- HfZrV₄ (F-43m, No. 216), neutral missing vanadium atom, 24-atom host supercell: DFT-LDA average DOS within approximately ±0.4 eV of the Fermi level 1.716 states/eV per atom
- BaCaRu₃O₁₀ (Cm, No. 8): GAM average DOS within approximately ±0.4 eV of the Fermi level 0.487 states/eV per atom, spin polarisation of the electronic states near the Fermi level 5.67 %, largest single-site spin moment (m_max) 0.811 μ_B
- RhCo₃Ni₂Al₆ (Fmmm, No. 69), Ag dopant on a Ni site, site fraction 1/4: GGA-PBEsol average DOS within approximately ±0.4 eV of the Fermi level 0.539 states/eV per atom, spin polarisation of the electronic states near the Fermi level -4.05 %, net μ_spin per cell 1.832 μ_B, largest single-site spin moment (m_max) 0.414 μ_B
- TaRh (Pmma, No. 51), Ti dopant on a Ta site (site 1 of 2), site fraction 1/12: r²SCAN average DOS within approximately ±0.4 eV of the Fermi level 0.813 states/eV per atom
- TiTaC2 (P4mm), W substituting for Ta (site 1 of 3), 1 in 12: r²SCAN average DOS within approximately ±0.4 eV of the Fermi level 0.273 states/eV per atom
- BaMgZn₂Al₂ (P-3m1, No. 164): AM05 average DOS within approximately ±0.4 eV of the Fermi level 0.456 states/eV per atom
- Ti₂Pt₂SSe₇ (P3m1, No. 156), Cl dopant on a Se site (site 6 of 7), site fraction 1/21: HSE12 (remark: doubtful: a missing or small moment may come from starting with too little spin, or none) average DOS within approximately ±0.4 eV of the Fermi level 0.223 states/eV per atom
- orthorhombic PtSi: AM05 average DOS within approximately ±0.4 eV of the Fermi level 0.254 states/eV per atom
- Zr2V3Ru (P63/mmc), Ti substituting for Zr, 1 in 12: HSEsol average DOS within approximately ±0.4 eV of the Fermi level 0.679 states/eV per atom
- Ta₁₀Nb₃ (P-1, No. 2): GGA-PBEsol average DOS within approximately ±0.4 eV of the Fermi level 1.326 states/eV per atom
- YRh₂Zn₃ (P6/mmm, No. 191): GGA-PBEsol average DOS within approximately ±0.4 eV of the Fermi level 0.641 states/eV per atom
- Pt₂PdGe (C2/m, No. 12): GGA-PBEsol average DOS within approximately ±0.4 eV of the Fermi level 0.319 states/eV per atom
- InGa₂AlN₂P₂ (P1, No. 1): r²SCAN average DOS within approximately ±0.4 eV of the Fermi level 0.049 states/eV per atom, alloy formation enthalpy from the Cm parent compounds In₃AlN₂P₂ and Ga₃AlN₂P₂ 46.65 meV atom⁻¹
- MgRh₂Al (P4/mmm, No. 123): r²SCAN average DOS within approximately ±0.4 eV of the Fermi level 0.290 states/eV per atom
- Ni2AgIn (P-6m2), Mg substituting for In (9-fold site), 1 in 9: optB88-vdW average DOS within approximately ±0.4 eV of the Fermi level 0.939 states/eV per atom
- Mg₇In (P-6m2, No. 187): HSE average DOS within approximately ±0.4 eV of the Fermi level 0.366 states/eV per atom